| crystal | symmetry | theory | result |
|---|---|---|---|
| C$_{12}$H$_6$F$_6$N$_2$O | C2/c, no. 15 | r²SCAN+rVV10 shifted to the HSE06 gap | long-wavelength index of refraction 1.67; high-frequency dielectric constant ε$_∞$ 2.77; index of refraction n for 589 nm light 1.70; optical birefringence (λ → ∞) 0.232; birefringence Δn at 589 nm 0.256; constringence 26 |
| CsAgFeCl$_6$ | C2, no. 5 | r²SCAN+U+rVV10 | m*$_h$,b 17 m0; effective mass of holes at 4° to the a-axis 35 m0 |
| Ba$_6$Ni$_{25}$S$_{27}$ | Pm$\bar{3}$m, no. 221 | r²SCAN | mean atoms-in-molecules (AIM) basin volume for Ba 24.7 Å³; mean atoms-in-molecules (AIM) basin volume for Ni 11.6 Å³; mean atoms-in-molecules (AIM) basin volume for S 21.1 Å³ |
| La$_2$Au$_4$Al$_3$Si | P$\bar{4}$m2, no. 115 | r²SCAN | average Bader charge of La 1.59 e; average Bader charge of Au -2.08 e; average Bader charge of Al 1.62 e; average Bader charge of Si 0.27 e |
| BaZn$_2$H$_6$ | C2/m, no. 12 | r²SCAN | heat of formation -0.26 eV atom⁻¹ |
| C$_8$HF$_7$N$_2$ | P3$_2$, no. 145 | r²SCAN+rVV10 shifted to the HSE06 gap | absorption threshold for vertical transitions at α = 1 μm⁻¹ 4.23 eV; calculated onset energy in excess of the band gap E$_g$ 0.00 eV; absorption threshold for vertical transitions at α = 10 μm⁻¹ 4.23 eV; linear absorption coefficient (direct transitions, 589 nm) 0.00 per μm; limiting efficiency of a 0.5-micrometre-thick solar cell based on the direct absorption spectrum 0.0 % |
| La$_2$WN$_4$ | Fddd, no. 70 | r²SCAN | m*$_h$,b 1.2 m0; m$_h$* (∥ a) 1.8 m0; m$_h$* along c 2.1 m0 |
| TlGd(CO3)2 | C2/c | r²SCAN | 6s orbital population per Tl atom (occupied states) 1.9; centroid of the occupied Tl 6s PDOS (E$_{VBM}$ = 0) -2.37 eV; 6p orbital population per Tl atom (occupied states) 0.4; centroid of the occupied Tl 6p PDOS (E$_{VBM}$ = 0) -3.30 eV; 5d orbital population per Gd atom (occupied states) 1.1; centroid of the occupied Gd 5d PDOS (E$_{VBM}$ = 0) -4.13 eV |
| Cs$_2$(PF$_6$)F$_2$ | C2/m, no. 12 | r²SCAN | energy above the convex hull 48 meV per atom; cohesive energy of the solid 3.79 eV atom⁻¹; ρ$_{calc}$ 3.18 g/cm^3 |
| Rb$_3$MgH$_5$ | I4/mcm, no. 140 | r²SCAN | m*$_{DOS}$ (electrons) 1.9 m0; effective DOS N$_c$ (T = 300 K) 6.8e+19 per cm³; energy of the next conduction band above the lowest one 0.02 eV; hole mass 1.4 m0; m$_{dh}$* 1.3 m0; valence band effective density of states N$_v$ at 300 K 3.9e+19 per cm³ |
| CaYAgTe$_3$ | C2/m, no. 12 | r²SCAN+rVV10 shifted to the HSE06 gap | n(589 nm) at 36° from the a axis 3.34; index of refraction along b at a wavelength of 589 nm 3.47; RI at 589 nm (48° from the c axis) 3.58 |
| Ti$_5$FeSb$_3$ | P6$_3$/mcm, no. 193 | r²SCAN | d$_{NN}$(Ti–Fe) 2.57 angstrom; shortest Ti–Ti bond length 2.73 angstrom; d$_{NN}$(Ti–Sb) 2.78 angstrom |